AuClTe₂ (space group Cmcm)
functional: r²SCAN+rVV10
calculated density: 7.48 g/cm³
energy relative to competing phases: 46 meV atom⁻¹
cohesive energy E_c: 2.84 eV atom⁻¹

dithallium sulfide (space group P-3m1)
functional: r²SCAN
calculated density: 7.64 g/cm³
cohesive energy E_c: 2.80 eV atom⁻¹
density of states at the Fermi level: 0.016 per eV per atom
measured: Tl2S (R-3): density 8.39 g/cm³ (298 K), cohesive energy 2.52 eV per atom (heats of formation)

rubidium hydroxide (space group Cmcm)
functional: r²SCAN
calculated density: 3.41 g/cm³
energy relative to competing phases: 21 meV atom⁻¹
cohesive energy E_c: 3.36 eV atom⁻¹
measured: density 3.203 g/cm³ (B33)

KPdS₂ (space group C2/m)
functional: r²SCAN
calculated density: 3.71 g/cm³
energy relative to competing phases: 30 meV atom⁻¹
cohesive energy E_c: 3.52 eV atom⁻¹

Mn₂NiO₆Re (space group P2₁/c)
functional: r²SCAN+U
calculated density: 7.13 g/cm³
energy relative to competing phases: 43 meV atom⁻¹

GdLuO₃ (space group Pnma)
functional: r²SCAN
calculated density: 9.19 g/cm³
energy relative to competing phases: 46 meV atom⁻¹
cohesive energy E_c: 7.12 eV atom⁻¹

KIn4 (space group I4/mmm)
functional: r²SCAN+rVV10
calculated density: 5.66 g/cm³
energy relative to competing phases: -56 meV atom⁻¹
cohesive energy E_c: 2.54 eV atom⁻¹
density of states at the Fermi level: 0.23 per eV per atom

Cr₄CuS₈V (space group P3m1)
functional: r²SCAN
calculated density: 3.99 g/cm³
cohesive energy E_c: 4.27 eV atom⁻¹

RhTc₃ (space group P6₃/mmc)
functional: r²SCAN
calculated density: 11.73 g/cm³
energy relative to competing phases: -76 meV atom⁻¹
cohesive energy E_c: 6.23 eV atom⁻¹
density of states at the Fermi level: 0.88 per eV per atom

Li₃Ni₃O₈Ti (space group C2/m)
functional: r²SCAN+U
calculated density: 4.49 g/cm³
energy relative to competing phases: 39 meV atom⁻¹

Ba3Ta6Si4O26 (space group P-62m)
functional: r²SCAN
calculated density: 6.15 g/cm³
energy relative to competing phases: -29 meV atom⁻¹
cohesive energy E_c: 6.98 eV atom⁻¹

ReTaW (space group P4mm)
functional: r²SCAN
calculated density: 18.94 g/cm³
energy relative to competing phases: 58 meV atom⁻¹
cohesive energy E_c: 8.10 eV atom⁻¹
density of states at the Fermi level: 0.41 per eV per atom